First-principles data

formula & symmetry & case & theory & result \\
\hline
β-MoGe2 & - & Sb_Ge center, 1 in 18 & r2SCAN & energy of substitution 1.01 eV \\
rhombohedral Zr5Sc3N8 & R-3m, rhombohedral & - & HSE06 & density of states within about 0.4 eV of the Fermi energy 0.224 states/eV per atom \\
tetragonal La2AsSe & P4/mmm, tetragonal & Se_i⁰ center, 32-atom cell & r2SCAN+SOC & density of states within about 0.4 eV of the Fermi energy 0.343 states/eV per atom \\
monoclinic Zr7HfO4 & Cm, monoclinic & - & r2SCAN+rVV10 & mean atomic volume 15.7 Å³/atom \\